Computed values

1. Ti2VO5 [C2/c]: r2SCAN+U computed band gap 0.6 eV
2. CaAlSiH [P3m1, No. 156]: r2SCAN computed band gap 0.6 eV